DFT results

lead tin telluride (PbSnTe$_2$) (space group P4/mmm), +2.4% uniaxial deformation along [001] / GGA-PBEsol / energy relative to the unstrained cell: 6.753 meV/atom / uniaxial stress, positive in tension: 2.665 GPa